DFT results

gaseous W(iPr-amd)(C5Me5)(CO)2, from the crystal with space group P212121, 4 formula units per primitive cell by r2SCAN on an unrelaxed geometry taken from a crystal => energy of the S = 1 state relative to the S = 0 state 182 kJ/mol